DFT results

When orthorhombic barium titanium oxide is calculated with DFT (PBEsol) (remark: doubtful: it includes the strain energy of another functional's geometry), the relative total energy (P4mm phase taken as zero) is -0.77 meV/atom.